{"formula": "Cs3KAu2AsP", "sg": "Pm", "case": "(001)-plane biaxial strain: -2%", "xc": "DD-r2SCANH", "computed band gap [eV]": 1.7}
{"formula": "ordered W0.5Mo0.5Pt2", "sg": "P4/mmm", "case": "uniaxial [001] strain of +0.8%", "xc": "HSE06", "computed band gap [eV]": 0.0}
{"formula": "AlSbSiS", "sg": "P3m1", "xc": "r2SCAN0", "computed Eg (direct) [eV]": 2.380}
{"formula": "Cd3HgS4", "sg": "R3m", "xc": "r2SCAN", "unit cell dimension a [Å]": 4.167, "c-axis length [Å]": 40.77, "crystal density [g/cc]": 5.412, "⟨dNN⟩ [Å]": 2.548}
{"formula": "InGaAl2P4", "sg": "P-42m", "xc": "GW (G0W0 from r2SCAN)", "computed Eg (direct) [eV]": 2.250}
{"formula": "Pt2Cu5Ni", "sg": "I4/mmm", "case": "+2% equibiaxial strain in (100), other strain components zero", "xc": "PET-OMAD-S (machine-learned potential)", "energy difference ΔE with respect to the unstrained lattice [meV/atom]": 12.44, "average of the two in-plane principal stresses (tension taken as positive) [GPa]": 7.654}
{"formula": "CsRbLi2Se2", "sg": "P4mm", "xc": "evGW0@PBEsol", "computed band gap [eV]": 3.9}
{"formula": "MoIr", "sg": "P4/mmm", "xc": "optB88-vdW", "mean density of states in a window of roughly ±0.2 eV centred on EF [states/eV per atom]": 0.536, "⟨vF⟩ [10⁵ m/s]": 7.259}
{"formula": "MgGaPO", "sg": "Pca2_1", "xc": "LDA", "computed Eg (direct) [eV]": 1.597}
{"formula": "TaNb5C6", "sg": "P-6", "xc": "PBEsol", "polycrystalline shear wave velocity [km/s]": 3.239, "elastic Debye temperature θD [K]": 474.5}
{"formula": "Zr3TaV4Ge4", "sg": "I4mm", "xc": "HSE06", "lowest zone-centre optic mode frequency (negative when imaginary) [1/cm]": 106.9}
{"formula": "Ge4SF6", "sg": "R3", "case": "3 GPa", "xc": "SevenNet-l3i5+D3(BJ) (machine-learned potential)", "remark": "doubtful: it relaxed to a cell whose proportions differ from the given one's by over 8%", "lowest zone-centre optic mode frequency (negative when imaginary) [1/cm]": 68.21}
{"formula": "HfSe3", "sg": "P21/m", "case": "-1% biaxial strain in the (001) plane", "xc": "rVV10", "V/N [Å³ per atom]": 24}
{"formula": "Ba2MgCd3Ge4", "sg": "C222", "case": "(001)-plane biaxial strain: -1%", "xc": "r2SCAN", "energy difference ΔE with respect to the unstrained lattice [meV/atom]": 1.333, "average of the two in-plane principal stresses (tension taken as positive) [GPa]": -0.939}
{"formula": "TaNbTi2C3", "sg": "R3m", "xc": "r2SCAN", "V/N [Å³ per atom]": 12}
{"formula": "RbAsTe2", "sg": "R3m", "xc": "PBEsol+D3(BJ)", "V/N [Å³ per atom]": 32}